DFT results

Q: What does LDA+U give for the (001) potassium manganese fluoride surface (space group P2_1/m, No. 11) (slab thickness = 8.8 Å) (remark: not the ground state)?
A: The net moment is 1.0 μB per atom.

Task: estimate the r²SCAN result for U2O2Te (space group I4/mmm, No. 139).
Answer: net moment 1.2 μB per atom

Q: What does HSE06 give for GeCr2VSe6 (space group R3, No. 146)?
A: The net moment is 0.7 μB per atom.

Q: What does r²SCAN give for a thin (100)-oriented layer of IrSr2O3 (approximately 7 Å thick, indexed in the ordered unit cell, with Co on the outermost Ir sites)?
A: The net moment is 0.3 μB per atom.

Task: estimate the r²SCAN result for the (11-20) surface of CoOsF6 (space group R-3) (5.2 Å film).
Answer: net moment 0.9 μB per atom

Task: estimate the HISS result for a thin (100)-oriented layer of Ni4Ir (thickness ≈ 8 Å, indexed as {310} in the underlying cubic cell, Pt substituted for the outermost Ni).
Answer: net moment 0.9 μB per atom

Q: What does BEEF-vdW give for the (001) ZrCr2S4 surface (space group C2/m, No. 12) (slab thickness = 5.4 Å)?
A: The net moment is 0.5 μB per atom.

Task: estimate the PBEsol result for L12 Ni3Fe.
Answer: net moment 1.2 μB per atom
Experiment gives Ni3Fe (Pm-3m) a saturation moment per atom of 1.22 μB (single crystal, 300 K, atomically ordered, volume magnetization).

Task: estimate the LDA result for a thin (001)-oriented layer of Ru6Mo (thickness ≈ 12 Å, indexed as {210} in the underlying cubic cell, Co substituted for the outermost Ru).
Answer: net moment 0.2 μB per atom

Task: estimate the PBEsol result for the (110) AlCoY2 surface (space group P4/mmm, No. 123) (slab thickness = 7.2 Å).
Answer: net moment 0.1 μB per atom

Q: What does SCAN+rVV10 give for the (010) Al5Fe6Mn surface (space group Cmmm, No. 65) (slab thickness = 12.0 Å) (remark: doubtful)?
A: The net moment is 0.7 μB per atom.

Q: What does r²SCAN+D3(BJ) give for a sheet of AgP2VS6 (space group P2/c) (2 layers) (remark: not the ground state)?
A: The net moment is 0.2 μB per atom.

Q: What does r²SCAN give for the (110) MnTlCs2Cl6 surface (space group Fm-3m, No. 225) (slab thickness = 7.5 Å)?
A: The net moment is 0.4 μB per atom.

Task: estimate the r²SCAN result for the (110) AlNiRhMn surface (space group F-43m, No. 216) (slab thickness = 4.1 Å).
Answer: net moment 1.1 μB per atom

Q: What does r²SCAN give for AlGa2Mn3 (space group P2/m, No. 10)?
A: The net moment is 1.4 μB per atom.

Task: estimate the r²SCAN result for a thin (110)-oriented layer of Pt5Co (thickness ≈ 8 Å, indexed as {100} in the underlying cubic cell, Ir substituted for the outermost Co).
Answer: net moment 0.4 μB per atom

Task: estimate the HSE06 result for FeCo4Pd5PtCu (space group Pm) (remark: doubtful: the cell isn't fully relaxed).
Answer: net moment 1.2 μB per atom

Q: What does PBEsol give for a thin (100)-oriented layer of Zn2Pd3Pt2 (approximately 13 Å thick, indexed in the ordered unit cell, with Ni on the outermost Pd sites)?
A: The net moment is 0.1 μB per atom.

Task: estimate the r²SCAN result for PtCo4Fe (space group P6/mmm, No. 191).
Answer: net moment 1.8 μB per atom

Q: What does r²SCAN+rVV10 give for CrTe2I (space group C2/m, No. 12)?
A: The net moment is 0.8 μB per atom.

Q: What does HSE06 give for the (100) ULi3O4 surface (space group I4/mmm, No. 139) (slab thickness = 11.1 Å)?
A: The net moment is 0.1 μB per atom.

Task: estimate the PBEsol result for KTmS2 (space group R-3m).
Answer: net moment 0.5 μB per atom

Task: estimate the PBEsol result for the (110) surface of Mn2CoAl (space group P4mm) (8.0 Å film) (remark: doubtful: a reported test of magnetic order or of stability may not show what is said of it).
Answer: net moment 0.3 μB per atom

Q: What does HISS give for the (101) NiPd5 surface (space group P4/mmm, No. 123) (slab thickness = 10.6 Å)?
A: The net moment is 0.5 μB per atom.

Task: estimate the PBEsol result for Ga3CuPd4Ce2 (space group P-4m2, No. 115).
Answer: net moment 0.1 μB per atom

Task: estimate the PBEsol result for the (110) IrCr5 surface (space group P4/mmm, No. 123) (slab thickness = 8.0 Å) (remark: doubtful).
Answer: net moment 0.3 μB per atom

Q: What does HSE06 give for HoVO4 (space group I41/a)?
A: The net moment is 0.7 μB per atom.

Task: estimate the HSE06 result for V5Te4 (space group I4/m, No. 87) (remark: doubtful).
Answer: net moment 1.0 μB per atom

Task: estimate the HSE06 result for the (001) FeNi surface (space group I4_1/amd, No. 141) (slab thickness = 12.4 Å).
Answer: net moment 2.0 μB per atom

Q: What does r²SCAN+rVV10 give for the (010) FeSc2C2 surface (space group C2/m, No. 12) (slab thickness = 9.2 Å)?
A: The net moment is 0.5 μB per atom.

Q: What does PBEsol+SOC give for the (110) InCu2Nd surface (space group Fm-3m, No. 225) (slab thickness = 4.7 Å)?
A: The net moment is 0.9 μB per atom.

Task: estimate the r²SCAN result for the (110) surface of Fe5Co4Pd (space group P4/m) (9.0 Å film).
Answer: net moment 2.3 μB per atom